compound & space group & system & method & remark & result \\
\hline
AgCu3 & P4/nmm & (101) facet, 8.0 Å film & r²SCAN & - & work function 4.38 eV \\
Ga2SSe2 & Cm & - & PET-OMat-S+D3(BJ) (machine-learned potential) & - & lowest optical-branch frequency at the BZ center (negative for an imaginary mode) 54.97 cm⁻¹ \\
MoPd7 & I4/mmm & - & PBEsol & - & atomic volume 14.6 Å³/atom \\
Sc2AuAl3 & P63/mmc & - & PBEsol & - & computed bandgap 0.00 eV \\
AgBaGa6 & P4/mmm & neutral vacant silver site, 32-atom cell & r²SCAN & doubtful: the average over energy may be far from the value at the Fermi level itself, and can even change the other way & electronic DOS in a window of about ±0.4 eV centered on the Fermi energy 0.285 states/eV per atom \\
InSSb & C2/m & 2D slab, 2 layers & r2SCAN+D3(BJ) & - & IP 5.46 eV \\
LiLuS2 & I41/amd & (101) surface, 9.5 Å film & HISS+SOC & - & computed bandgap 4.01 eV \\
BLiMgN2 & I-4m2 & - & HSE06 & - & computed maximum gap around the Fermi energy 3.839 eV; computed energy gap between occupied and unoccupied states 3.839 eV \\
Co2InMnN & P2/m & substitutional bismuth on the indium site, 1 in 6 & r²SCAN & not the ground state & substitutional energy 1.66 eV \\
AgBa2In7 & P-4m2 & neutral vacant indium site (site 1 of 5), 30-atom cell, from the pure elements & PBEsol & - & formation enthalpy 0.60 eV \\
FeZn2 & Cmcm & (001) surface, 10.5 Å film & r2SCAN+rVV10 & - & electronic DOS in a window of about ±0.2 eV centered on the Fermi energy 0.469 states/eV per atom; maximum local spin moment 3.009 μ_B \\
NbV4Zr & F-43m & substitutional hafnium on the zirconium site, 1 in 4 & mBEEF & doubtful: the pseudopotential, basis or grid may have caused an error & substitutional energy -0.16 eV \\
Ba4NZn4 & I4/mmm & neutral zinc self-interstitial, 36-atom cell, from the pure elements & r2SCAN+D4+SOC & - & formation enthalpy 0.48 eV \\
BiPd6Zr & P4/mmm & neutral bismuth-on-zirconium antisite, 32-atom cell, from the pure elements & r²SCAN & - & formation enthalpy 2.80 eV \\
CSSc2 & P6_3/mmc & (11-20) facet, 6.8 Å film & PBEsol & - & CBM depth below vacuum 3.20 eV \\
HfSe2Te4Zr2 & P1 & substitutional iodine on the tellurium site (site 1 of 4), 1 in 16 & rVV10 & - & substitutional energy -0.61 eV \\
CdSn3Te4 & P4/mmm & - & r2SCAN+SOC & doubtful: it includes the strain energy of another functional's geometry & formation energy -0.28 eV/atom \\
BaSn2Te3 & Pmc2_1 & (110) facet, 8.2 Å film & HSE06 & - & CBM depth below vacuum 3.15 eV \\
Hf5K4O12 & P-3m1 & neutral vacant oxygen site (3-fold site), 42-atom cell, from the pure elements & r²SCAN & doubtful & formation enthalpy 6.72 eV \\
D019 trititanium aluminide & - & substitutional scandium on the titanium site, 1 in 18 & r²SCAN & - & substitutional energy 0.48 eV \\
tetragonal lead titanium oxide & - & substitutional antimony on the titanium site, 1 in 8 & r2SCAN+rVV10 & - & computed energy gap between occupied and unoccupied states 0.000 eV \\
Al2Ga3N2Sb3 & Cm & (010) facet, 3.8 Å film & vdW-DF3-opt2 & - & CBM depth below vacuum 3.75 eV \\
Ni3Sn-type InTi3 & - & substitutional vanadium on the titanium site, 1 in 18 & r²SCAN & - & electronic DOS in a window of about ±0.4 eV centered on the Fermi energy 1.086 states/eV per atom \\
KLaS2 (potassium lanthanum sulfide) & R-3m & substitutional yttrium on the lanthanum site, 1 in 7 & PET-OMat-S+D3(BJ) (machine-learned potential) & - & substitutional energy 0.05 eV \\
ordered Sn0.5Ge0.5Se & P2_1/m & 2D slab, 2 layers & rVV10 & - & IP 4.67 eV \\
CoGeNb & Pnma & (010) facet, 7.4 Å film & PBEsol & - & work function 4.60 eV \\
C3Si2Zr & Cm & - & r²SCAN & - & atomic volume 12.1 Å³/atom \\
Ba2AuO4 & I4/mmm & (001) surface, 19.3 Å film & r²SCAN & - & mean nearest-neighbor separation 2.235 Å; film thickness measured between the outermost atomic centers 17.10 Å; closest atom–atom distance 2.031 Å \\
Cr4GeSe8 & F-43m & neutral vacant selenium site (3-fold site), 26-atom cell & HSE06 & - & electronic DOS in a window of about ±0.4 eV centered on the Fermi energy 0.106 states/eV per atom; spin polarization near EF 30.26 %; M_tot per cell 24.89 μ_B; maximum local spin moment 3.406 μ_B \\
KNO2 (potassium nitrite) & P2_1/c & (010) facet, 4.8 Å film & r²SCAN & - & IP 5.33 eV \\
Li8O16Se3Te & P2 & neutral vacant lithium site (site 5 of 5), 28-atom cell & HSE06 & doubtful: the cell, or its vacuum, may be too small for this result & computed maximum gap around the Fermi energy 2.795 eV; computed energy gap between occupied and unoccupied states 2.795 eV; maximum local spin moment 0.444 μ_B \\
CuGaNiSr & R3m & substitutional lithium on the copper site, 1 in 8 & vdW-DF-cx & - & electronic DOS in a window of about ±0.4 eV centered on the Fermi energy 0.563 states/eV per atom \\